r²SCAN run on BeCd₃Se₂Te₂ (space group #25) finished: average electron effective mass = 0.13 mₑ
HSE06 run on MoAgPt (space group #107), on the lattice of MoRhPt finished: calculated electronic band gap = 0.00 eV
r2SCAN+D3(BJ) run on Ti2Pt2S3Se5 (space group Pm) finished: V/N = 20.8 Å3/atom
PBEsol run on CdMg4S2Se3 (space group Imm2) finished: lowest q = 0 optical phonon frequency ν_opt (minus sign if imaginary) = 41.27 cm⁻¹
PBEsol run on HfNbWC₂ (space group #160) finished: V/N = 12.7 Å3/atom
PBEsol run on HfSn₃O₈ (space group #6), on the lattice of HfTi3O8 finished: static dielectric constant κ = 7.0
TM run on CrFe₂ScN (space group #123), on the lattice of MoFe2ScN finished: magnetization M = 0.31 μB per atom
PBEsol run on Li₂TlAsBr₆ (space group #148) finished: calculated electronic band gap = 2.28 eV
HSE06 run on AuSn (space group #62) finished: lowest q = 0 optical phonon frequency ν_opt (minus sign if imaginary) = 43.21 cm⁻¹
HSEsol run on Nb₅Ni (space group #123) finished: density of states N(E) averaged over approximately EF ± 0.2 eV = 0.855 states/eV per atom, GH = 24.92 GPa, VRH Young's modulus = 71.73 GPa, elastic constant C11 = 256.2 GPa, elastic constant C12 = 187.2 GPa, elastic constant C13 = 151.3 GPa
GFN1-xTB (tight binding) run on B₇N₅P₂ (space group #119) finished: average electron effective mass = 1.70 mₑ
r²SCAN run on RbSnInBr₆ (space group #149) finished: bulk modulus K = 12 GPa